Crystal  Space group  System  Functional  Remark  Result  experiment
Ag2InGaS4  I-4  F on S's site, in the growth that favours it most  r2SCAN with HSE06 band edges  -  defect formation energy at mid-gap 0.95 eV  -
Si2Te3S  Cm  (20-1) surface, ending in Te over Te and 2 Si, from the bulk band edges  r2SCAN+rVV10  -  E_vac − E_CBM 4.27 eV  -
Ba3In2Al3(10-10)  P63/mmc  top layer a half-occupied layer of Ba, then 2 Al  r2SCAN meta-GGA  -  outward relaxation of surface Ba atoms relative to the slab center -0.31 Å  -
Al3YC3  R-3m  statistically disordered mixed crystal  r2SCAN meta-GGA  The cell didn't keep the structure that is given, since its atoms moved up to 1.2 Å from their sites, so its values are those of a distorted form  average Al–C bond length 2.06 Å; average Y–C bond length 2.35 Å  -
anatase titanium(IV) oxide  I41/amd  H-Mg pair (H_i–Mg_Ti)  HSE06 hybrid DFT  the host may rearrange around Mg_Ti–H_i(+1)  metastable (+/0) CTL above the VBM 1.15 eV; metastable donor ionization energy (+/0) 2.49 eV  -
Sr2CaAg2  P4/mbm  (110) surface, ending in 2 Ca over Sr and, on the other side, ending in Sr over Ag  r2SCAN meta-GGA  -  surface energy averaged over both terminations 0.60 J/m2; half the trace of the mean surface stress tensor (tensile positive) 0.6 N/m  -
ScPSe3S  P-1  Se interstitial  r2SCAN+rVV10 with HSE06 band edges  further charges may be stable  unpaired electron number in the q = +2 state 0.00; unpaired electron number in the q = +1 state 1; unpaired electron number in the q = 0 state 0.00  -
MgZr3N4(1 0 1)  I4/mmm  top layer a half-occupied layer of MgN, then ZrN  r2SCAN meta-GGA  -  directionally averaged tensile surface stress 0.9 N/m  -
Co2Ga2Ge(01-11)  P-3m1  top layer Ga, then Co  r2SCAN meta-GGA  -  electron work function 4.62 eV  -
CdZn4Te4Se  Imm2  Te on the Se site, in the growth that favours it most  r2SCAN+rVV10 with HSE06 band edges  -  formation energy at the VBM for charge state 0 -0.03 eV  -
barium diselenide (BaSe2)  C2/c  interstitial H atom  r2SCAN+rVV10 with HSE06 band edges  -  (+/-) CTL above the VBM 0.75 eV; (+/-) CTL below the CBM 0.89 eV  -
zinc-blende gallium monoarsenide  -  Co atom occupying a Ga lattice site  r2SCAN with HSE06 band edges  further charges may be stable  unpaired electron number in the q = 0 state 2; unpaired electron number in the q = -1 state 3  -
arsenic dioxide (AsO2)  P21/m  -  r2SCAN+rVV10  -  layer thickness between outermost atomic planes 3.06 Å; centre-to-centre layer separation in the crystal 5.31 Å; shortest interlayer contact 2.99 Å  -
Pb2HgCrO6(0 1 1)  P-1  top layer Pb (out of PbO), then O (out of PbO) and Hg  r2SCAN+rVV10  -  outward relaxation of surface Pb atoms relative to the slab center -0.24 Å  -
BaDy2PdO5(1 0 1)  P4/mbm  top layer Dy, then 2 O, from the bulk band edges  r2SCAN meta-GGA  4f levels left out  E_vac − E_VBM 4.23 eV  -
diamond-cubic germanium  Fd-3m  P-Al pair (P_Ge–Al_Ge)  r2SCAN meta-GGA  -  pairing energy (Al_Ge^- + P_Ge^+ ⇌ (Al_Ge-P_Ge)^0, positive if bound) 0.66 eV  -
sanbornite (barium disilicate)  -  interstitial H atom, in the growth that favours it most  r2SCAN with HSE06 band edges  -  formation energy at the VBM for charge state +1 -2.25 eV; formation energy at the VBM for charge state 0 3.08 eV; formation energy at the VBM for charge state -1 6.54 eV  -
1T-lithium vanadium disulfide  -  neutral vacant Li site, Li-rich  r2SCAN meta-GGA  -  defect formation enthalpy ΔHf 2.55 eV  -
K2NiF4-type Ca2GeO4  I4/mmm  interstitial H  DD-RSH-CAM  -  (+/-) CTL above the VBM 4.64 eV; (+/-) CTL below the CBM 2.01 eV  -
Lu(SeO3)F  P21/m  vacant O site, site 2e at 0.08 0.25 0.47  r2SCAN with HSE06 band edges  further charges may be stable  E_ZPL (electron capture, initial charge +1) 3.33 eV; lattice reorganization energy λ (e⁻ capture, initial q = +1) 1.11 eV; mean phonon energy ħω for electron capture at q = +1 68 meV; lower bound to the Huang-Rhys S factor for electron capture at a centre in charge state +1 16.3; classical barrier height Eb for radiationless electron capture at defect charge +1 1.11 eV; vertical emission energy for radiative electron capture by the +1 state 2.22 eV  -
AgGa3As2Se2  P-4m2  F atom occupying a Se lattice site  r2SCAN with HSE06 band edges  -  (+/-) CTL above the VBM 0.47 eV; (+/-) CTL below the CBM 0.47 eV  -
Y4GeO8  Pnma  vacant Y site, site 4c at 0.22 0.25 0.03  r2SCAN with HSE06 band edges  -  (+/0) CTL above the VBM 0.60 eV; donor ionization energy (+/0) 4.40 eV; (2-/3-) CTL above the VBM 1.82 eV; (2-/3-) CTL below the CBM 3.18 eV  -
cubic perovskite monostrontium ruthenate(2 1 0)  -  top layer a half-occupied layer of SrO, then RuO2  r2SCAN meta-GGA  -  electron work function 3.29 eV  SrRuO3 (Pnma): work function 5.3 eV (approximate value)
Pb5ZrTi4O15  Cmm2  Al on Zr's site, in the growth that favours it most  r2SCAN with HSE06 band edges  further charges may be stable  formation energy at the VBM for charge state 0 1.57 eV; formation energy at the VBM for charge state -1 1.72 eV  -